* cubic Li₃SrInTe₄ in P-43m, No. 215: GGA-PBE incompressibility 27 GPa